Calculated properties

optB88-vdW predicts that HfZr$_2$C$_2$ [#12] has a DOS within ~0.4 eV of E$_F$ of 0.454 states/eV per atom.

r²SCAN gives TiCo$_2$P$_2$ [#164] a volume of 13 A^3/atom.

r²SCAN predicts that Ba2SrAs2 [P-3m1] (remark: without LO-TO splitting) has a highest Γ-point phonon frequency of 144 cm-1.

PET-OMat-S+D3(BJ) (machine-learned potential) predicts that HfSnO$_4$ [#113] has a directionally averaged lattice thermal conductivity κ$_L$ at 300 K of 18.04 W m-1 K-1, a phonon thermal conductivity perpendicular to the c-axis at 300 K of 16.62 W m-1 K-1, a lattice thermal conductivity parallel to c (300 K) of 20.88 W m-1 K-1 and a directionally averaged lattice thermal conductivity at 300 K without isotope scattering of 18.32 W m-1 K-1.

MEAM (force field) gives MoPt2-type VNi$_2$ (+3% [001] uniaxial strain, lateral dimensions fixed) (remark: doubtful: it relaxed to a cell whose proportions differ from the given one's by over 8%) an energy relative to the unstrained structure of 12.04 meV/atom and a tension-positive uniaxial stress of 10.13 GPa.

HISS predicts that CaMn$_2$As$_2$ [#164] (+3% (0001) biaxial strain) (remark: not the ground state; without LO-TO splitting) has a highest Γ-point phonon frequency of 215 cm-1.

HSE gives MoSiGe [#153] (+1.5% (0001) biaxial strain) a strain perpendicular to the (0001) plane of -0.867 %.

r²SCANh gives CdHgTe$_2$ [#115] (8 GPa) a calculated min. direct gap of 1.151 eV.

MS2 gives PbZn$_2$SeTe$_2$ [#8] an effective mass of electrons of 0.52 m_e.

PET-MAD-S 1.6 (machine-learned potential) predicts that YGaH$_6$ [#166] has a formation energy of 0.0 eV per atom.

PET-OMAD-S (machine-learned potential) predicts that RbNaCdSnS4 [I-4] has a formation energy of -0.8 eV per atom.

HISS+SOC gives MgZrCuAg [#216] (lattice fixed to that of MgZrAuAg) a calculated band gap of 0.0 eV.

PET-OMat-S (machine-learned potential) gives Ga$_2$SiS [#122] (uniaxial strain ∥ [100]: +2%) a volume of 22 A^3/atom.

r²SCAN predicts that orthorhombic LaGaO3 [Pnma] (+4.5% shear strain between [001] and [010]) has a lowest q = 0 optical phonon frequency ν$_{opt}$ (minus sign if imaginary) of 63.05 cm-1.

GGA-PBEsol predicts that Al$_2$PAs [#156] (uniaxial strain ∥ [0001]: +1.5%) has a lowest q = 0 optical phonon frequency ν$_{opt}$ (minus sign if imaginary) of 85.49 cm-1, a mean clamped-ion dielectric constant of 8.960 and a n$_∞$ (orientational average) of 2.993.

GGA-PBEsol predicts that IrAl$_7$ [#65] has a lowest q = 0 optical phonon frequency ν$_{opt}$ (minus sign if imaginary) of 94.51 cm-1, an EPC constant λ of 0.502 and an electron MFP at 300 K of 8.045 nm.

PBEsol+DMFT predicts that NbSi$_5$C$_6$ [#156] has a largest long-lived d-shell local moment in the paramagnetic state of 0.162 μ_B, a largest instantaneous d-shell moment m$_{inst}$ of 1.634 μ_B and a quasiparticle mass renormalisation of 1.080.

HISS gives AgBC$_4$N$_4$ [#215] (uniaxial strain ∥ [001]: -2%) a calculated band gap of 6.7 eV.

PET-OMat-S (machine-learned potential) predicts that Zr$_2$AuGa [#139] has a lowest q = 0 optical phonon frequency ν$_{opt}$ (minus sign if imaginary) of 85.66 cm-1.

HSE predicts that TiNb3Ru [R3m] has a calculated band gap of 0.0 eV.

r²SCAN+rVV10 gives ZnRhF$_6$ [#148] (+2.4% (0001) biaxial strain) a net magnetic moment μ of 0.1 μ_B/atom.

r²SCAN predicts that Co$_3$Cu [#139] has a DOS within ~0.2 eV of E$_F$ of 0.858 states/eV per atom, a Fermi velocity averaged over the Fermi surface of 3.104 10⁵ m/s, a degree of spin polarisation around E$_F$ of -71.39 % and a highest spin magnetic moment among all atomic sites of 2.002 μ_B.

PET-OMat-S (machine-learned potential) predicts that Fe$_5$W$_3$ [#155] has an incompressibility of 217 GPa.

optPBE-vdW gives ScZrRuCo [P4mm] (+1.2% biaxial strain in the (100) plane) a volume of 17 A^3/atom.

GGA-PBEsol gives LaAuSi [#51] (remark: without LO-TO splitting) a highest Γ-point phonon frequency of 356 cm-1.

GAM gives Sr4BiTe2Br [I4/mmm] (remark: without LO-TO splitting) a highest Γ-point phonon frequency of 112 cm-1.

HSE predicts that BaPtAuIn [#160] has a DOS within ~0.2 eV of E$_F$ of 0.414 states/eV per atom and a Fermi velocity averaged over the Fermi surface of 7.404 10⁵ m/s.

Hartree-Fock gives KLi2As [Pmmn] a maximum phonon frequency at Γ (simulation cell) of 448.3 cm-1.

GGA-PBEsol gives Zr$_4$RuAlN$_2$ [#187] a resistivity ρ at 300 K of 53 micro-ohm cm.

r²SCAN gives In$_4$N$_3$As [#6] a DOS within ~0.2 eV of E$_F$ of 0.085 states/eV per atom.

WC predicts that La$_3$Zn$_2$Ga [#123] has a calculated band gap of 0.0 eV.

LDA gives Mg$_2$Y [#139] an incompressibility of 43 GPa.